HfZr3O8 (space group I-42m) by SevenNet-0 (machine-learned potential) → energy of mixing ΔE_mix (reference states: ZrO2 and HfO2, both in space group P42/nmc) -0.433 meV per atom